{"formula": "Re2CsO6", "sg": "Cmmm", "xc": "r²SCAN", "enthalpy of formation [eV per atom]": -1.72}